| Crystal | Space group | System | Functional | Calculated band gap [eV] | expt. |
|---|---|---|---|---|---|
| Hf5Rh4Cu | P4/mmm | (1 1 0) face, 6.9 Å thick film | DFT-HSE06 | 0.0 | - |
| Sr3CaRh2Ag2N2 | Fmmm | - | DFT-PBEsol | 0.0 | - |
| NiAs-type barium oxide | - | - | HSEsol | 3.7 | BaO (Fm-3m): band gap 4.2 eV (single crystal) |
| HfCu2In | Fm-3m | (1 1 0) face, 4.5 Å thick film | WC | 0.0 | - |
| sodium nickel oxide | Pmmn | (1 0 0) face, 8.4 Å thick film | DFT-PBEsol | 0.0 | - |
| arsenopyrite-type FeAsTe | - | (0 1 0) face, 9.1 Å thick film | WC | 0.0 | - |
| Mg2Rh3Ge2 | R-3m | (10-11) face, 3.6 Å thick film | DFT-HSE06 | 0.0 | - |
| beta-SrHN | - | - | DFT-HSE06 | 3.2 | - |
| Ti2Ru4PtAl3 | R3m | (11-20) face, 6.4 Å thick film | vdW-DF2 | 0.0 | - |
| Cu2ZnIn2Se5 | Cm | - | r2SCAN0 | 1.6 | - |
| SnGe2 | I-4m2 | (1 0 0) face, H-terminated 6.3 Å slab | DFT-HSE06 | 1.4 | - |
| NbMn2S6 | C2/m | - | HSE06+D3(BJ) | 0.0 | - |